| compound | space group | method | result |
|---|---|---|---|
| tetragonal LaScAg | P4/nmm | r²SCAN | La-5d N(EF) per eV per La atom 1.08; La-4f N(EF) per eV per La atom 0.092; Sc-3d N(EF) per eV per Sc atom 0.99; Ag-4d N(EF) per eV per Ag atom 0.042 |
| monoclinic C3H8AgN5S3 | C2/c | r²SCAN+rVV10 | ⟨q_Bader⟩(Ag) 0.40 e; ⟨q_Bader⟩(C) 0.88 e; ⟨q_Bader⟩(N) -1.32 e; ⟨q_Bader⟩(H) 0.47 e; ⟨q_Bader⟩(S) -0.07 e |
| triclinic BaMgZn2F8 | P-1 | r²SCAN | elastic constant C11 82.6 GPa; elastic constant C12 46.0 GPa; elastic constant C13 46.0 GPa; elastic constant C22 90.7 GPa; elastic constant C23 43.6 GPa; elastic constant C33 95.2 GPa |
| monoclinic NaLiSnAs2 | C2/m | r²SCAN+rVV10 | principal component of the electric field gradient at the sodium site -1.45 ×10²¹ V/m²; asymmetry parameter η of the Na EFG tensor 0.55; magnitude of CQ(Na) 3.63 MHz; highest NQR transition frequency for Na 1.91 MHz; principal component of the electric field gradient at the lithium site 0.085 ×10²¹ V/m²; asymmetry parameter η of the Li EFG tensor 0.97 |
| Yb2Co12P7 | P-6 | r²SCAN | N(EF) with SOC 0.76 per eV per atom |
| tetragonal Na2AuH5 | I4mm | r²SCAN | calculated energy band gap 1.2 eV |
| Chevrel phase CdMo6S8 | - | r²SCAN | reflectance at a wavelength of 450 nm 45 %; reflectance at a wavelength of 550 nm 40 %; reflectance at a wavelength of 633 nm 44 %; reflectance at a wavelength of 650 nm 44 % |
| T2-phase Nb5GeB2 | - | r²SCAN | principal component of the electric field gradient at the germanium site 3.35 ×10²¹ V/m²; asymmetry parameter η of the Ge EFG tensor 0.00; magnitude of CQ(Ge) 15.9 MHz; highest NQR transition frequency for Ge 2.64 MHz; principal component of the electric field gradient at the boron site 0.66 ×10²¹ V/m²; asymmetry parameter η of the B EFG tensor 0.20 |
| rhombohedral Y2Au4Al | R-3m | r²SCAN | formation enthalpy -0.8 eV per atom |
| orthorhombic Y6AgGa2 | Immm | r²SCAN | formation enthalpy -0.4 eV per atom |
| hexagonal YNi3AuB | P6/mmm | r²SCAN | G-modulus 61.5 GPa; tensile modulus 164 GPa; Poisson coefficient 0.33; theoretical density 9.71 g cm⁻³; hydrostatic bulk modulus 163 GPa; universal elastic anisotropy (AU) 0.66 |
| monoclinic Mg4PdGa | C2/c | r²SCAN | V/N 20 Å³ per atom |
| orthorhombic Cd2OS | Cmc21 | r²SCAN | B0 80 GPa |
| monoclinic KTlMn2Cl6 | C2/c | r²SCAN+U+rVV10 shifted to the HSE06 gap | RI at 589 nm (32° from the c axis) 1.76; refractive index at 589 nm for light polarized along b 1.77; 589 nm refractive index along an indicatrix axis inclined at 46° to a 1.79 |
| monoclinic Rb2NaNpBr6 | P21/c | r²SCAN+U | normalized first moment of the occupied Br 4p projected density of states about the VBM -2.35 eV |
| monoclinic YSiF7 | P21 | r²SCAN | electron effective mass m* 7.30 m_0 |
| BaCa2Rh | Cmcm | r²SCAN | Ba-5d N(EF) per eV per Ba atom 0.80; Ca-3d N(EF) per eV per Ca atom 0.33; Rh-4d N(EF) per eV per Rh atom 0.25 |
| orthorhombic Sc4CS2 | Cmmm | r²SCAN | number of electrons in occupied 3d states per Sc atom 1.9; barycentre of the filled part of the Sc 3d band referenced to the Fermi energy -2.68 eV; number of electrons in occupied 2p states per C atom 3.5; barycentre of the filled part of the C 2p band referenced to the Fermi energy -2.59 eV; number of electrons in occupied 3p states per S atom 4.7; barycentre of the filled part of the S 3p band referenced to the Fermi energy -5.38 eV |
| orthorhombic Ca3Ni2Ga9 | Immm | r²SCAN | (ρλ)_max (worst transport axis) 24.0 ×10⁻¹⁶ Ω m² |
| monoclinic La3NiIr | C2/m | r²SCAN | principal component of the electric field gradient at the nickel site -4.70 ×10²¹ V/m²; asymmetry parameter η of the Ni EFG tensor 0.93; magnitude of CQ(Ni) 18.4 MHz; highest NQR transition frequency for Ni 10.4 MHz |
| orthorhombic Cs2Pt3US6 | Fmmm | r²SCAN+rVV10 | mh* along c 6.0 m_0; hole effective mass along [010] 7.1 m_0; effective mass of holes in the a direction 8.0 m_0 |
| monoclinic Ba2CuGa2 | C2/m | r²SCAN | lightness (L*) 74; CIE a* -3; CIE 1976 b* coordinate 1; chroma in the CIE L*a*b* colour space 3 |
| orthorhombic ZrPt2Cu | Pmmn | r²SCAN | ⟨q_Bader⟩(Zr) 1.87 e; ⟨q_Bader⟩(Pt) -0.97 e; ⟨q_Bader⟩(Cu) 0.07 e |
| cubic LaPt4Sn12 | Im-3 | r²SCAN | number of electrons in occupied 5s states per Sn atom 1.5; barycentre of the filled part of the Sn 5s band referenced to the Fermi energy -7.11 eV; number of electrons in occupied 5p states per Sn atom 2.5; barycentre of the filled part of the Sn 5p band referenced to the Fermi energy -2.92 eV |